Calculated properties

Calculations on triclinic AuGaI2Br2 (P1, #1) with r²SCAN+rVV10 yield a mh* at 11° from [10−1] of 1.2 mₑ, a mh* at 8° from [110] of 1.9 mₑ and a mh* at 19° from [01−1] of 2.1 mₑ.
Calculations on FrRbSeO3 (P-3m1) with r²SCAN yield a CBM effective mass of 2.00 mₑ.
With r²SCAN, we obtain for tetragonal BaNi6As2 (P4/mmm, #123) a hyperbolic window width of 0.00 eV and an average imaginary part of the interband relative permittivity (800–2500 nm) of 39.
Calculations on Ca2Mg3Pt2Ga (Cm) with r²SCAN yield an ε′(633 nm) of -9.6 and an imaginary part of the dielectric function at 633 nm of 11.
With r²SCAN, we obtain for cubic Ba2AgSn (Fm-3m, #225) a Bader volume averaged over Ba sites of 30.1 Å^3, a Bader volume averaged over Ag sites of 36.5 Å^3 and a Bader volume averaged over Sn sites of 49.1 Å^3.
Calculations on Tl2SnCl2F4 (C2/m) with r²SCAN+rVV10 yield a distance to the convex hull of 29 meV/atom, an atomization energy per atom of 3.66 eV/atom, a crystallographic density Dx of 6.12 g cm⁻³ and a heat of formation with spin-orbit effects included of -2.024 eV/atom.
With r²SCAN, we obtain for BaBi2Al4O12 (I4/m) an energy separation between the two highest valence bands of 0.17 eV.
Calculations on SrCaLaSbO6 (P-1) with r²SCAN yield a shear elastic modulus of 58.2 GPa, a Young's modulus of elasticity of 152 GPa, a negative ratio of transverse to axial strain of 0.31, a crystallographic density Dx of 5.52 g cm⁻³, a bulk modulus B of 131 GPa and a universal elastic anisotropy (AU) of 0.43.
Calculations on hexagonal BaCuZn (P6_3/mmc, #194) with r²SCAN yield a N(EF) of 0.69 per eV per atom.
With r²SCAN, we obtain for monoclinic RbCoScS3 (P2_1/m, #11) an average volume per atom of 24 Å³/atom.
With r²SCAN, we obtain for orthorhombic Ca3La3Ge4 (Amm2, #38) an average imaginary part of the interband relative permittivity (800–2500 nm) of 13.
Calculations on monoclinic C2H7O8PSr (P2_1/c, #14) with r²SCAN+rVV10 shifted to the HSE06 gap yield a n∞ of 1.60, a clamped-ion dielectric permittivity ε(∞) of 2.57, a n(589 nm) of 1.61, a long-wavelength Δn of 0.068, a refractive-index anisotropy at 589 nm of 0.070 and an Abbe number Vd of 69.